Q: What does r2SCAN give for Bi2VSbO8 (space group I-4) (remark: doubtful: the cell and its end members may not have kept one structure)?
A: The formation energy referenced to the I41/a phases of BiVO4 and BiSbO4 is 12.65 meV/atom.